crystal	space group	theory	remark	energy of mixing from YInSe3 and YInS3 in the P3m1 structure [meV/atom]
YInSe2S	Cm	B1WC	doubtful: it includes the strain energy of another functional's geometry	17.46